* V2ClF2Br3, sheet: WC (remark: doubtful: the cell and its end members may not have kept one structure) E_mix (reference: V₂Cl₃Br₃ and V₂F₃Br₃ sheets of the same type) -11.20 meV per atom